{"formula": "amorphous InGaZnO4 of low density (5.24 g/cm³)", "case": "Zn atom (bonded to 3 O and 1 H; to 5 O without the defect; 1.63 Å from the defect) at an O vacancy holding one H (charge -1; as H on metal; the missing O was bonded to 1 In, 1 Ga and 1 Zn; nearest metals Zn at 1.6 Å, Ga at 2.1 Å, In at 2.7 Å, In at 3.6 Å and In at 3.7 Å)", "xc": "HSE06 on r²SCAN geometries", "remark": "such values missed their lab check; a learned potential made the glass; metals trap two of the electrons, and in HSE06 such forms are almost never as stable as charge +1; includes a lasting rearrangement of the glass", "quadrupole coupling C_Q of ⁶⁷Zn [MHz]": -24.2}